Simulation summary

- C<sub>2</sub>H<sub>4</sub>FNS (P-1, #2), pressurized to 1 GPa: r2SCAN+D3(BJ) V/N 10 Å3/atom
- FeRhAu (P4/nmm): PBEsol V/N 14 Å3/atom
- FeSb2O6 (P-31m), P-31m order with 33% unlike pairs: HSE06 calculated bandgap 0.0 eV
- SbS (P6<sub>3</sub>mc, #186): LDA (remark: doubtful) average DOS within approximately ±0.2 eV of the Fermi level 0.652 states/eV per atom, average band velocity magnitude at E<sub>F</sub> 5.463 10⁵ m/s
- Nb2Mo5 (I4/mmm), -1.6% uniaxial strain along [110]: SG4 average DOS within approximately ±0.2 eV of the Fermi level 0.537 states/eV per atom
- ScAl<sub>2</sub>GaN<sub>4</sub> (Cmmm, #65): HSE06 effective mass of electrons 0.51 m₀
- Rb<sub>2</sub>CaH<sub>4</sub> (I4/mmm, #139): LDA (remark: doubtful: it includes the strain energy of another functional's geometry) heat of formation -0.4 eV atom⁻¹
- Ba<sub>2</sub>FeBiO<sub>6</sub> (Fm-3m, #225): PBEsol (remark: not the ground state) average DOS within approximately ±0.2 eV of the Fermi level 0.202 states/eV per atom, spin polarisation in the vicinity of the Fermi level -78.38 %, maximum site-projected spin moment 2.513 Bohr magnetons
- CsRbZnFeH<sub>6</sub> (P3m1, #156): r2SCAN incompressibility 29 GPa
- Hf<sub>3</sub>Fe<sub>2</sub>Ni (I4/mmm, #139), 67% unlike-species pairs, I4/mmm ordering: HSE06 (remark: doubtful: it includes the strain energy of another functional's geometry) heat of formation 0.0 eV atom⁻¹
- Ga<sub>5</sub>N<sub>2</sub>P<sub>2</sub>Sb (I-4m2, #119): PET-OMat-S (machine-learned potential) (remark: without LO-TO splitting) highest-frequency Γ mode without LO–TO splitting 463 cm-1
- Ti<sub>3</sub>MoNi<sub>4</sub> (R-3m, #166): r2SCAN average DOS within approximately ±0.2 eV of the Fermi level 0.822 states/eV per atom